formula & space group & case & theory & result \\
\hline
monoclinic GaAlO$_3$ & Cm, no. 8 & N at the O position (N$_{\mathrm{O}}$) (next to 3 Ga), with 16.7% nitrogen & DFT-PBEsol & lattice parameter along the a axis 12.15 Å; unit-cell parameter b 3.005 Å; unit-cell parameter c 5.745 Å; mean distance between the dopant and its 3 nearest neighbours 1.905 Å; relative variation of the volume per atom 2.377 % \\
rutile (TiO$_2$) & - & neutral O-site vacancy (V$_{\mathrm{O}}$), periodic cell with 24 atoms & DFT-PBEsol & mean outward relaxation of the nearest neighbours around the defect 0.332 Å; largest displacement of a host atom 0.394 Å \\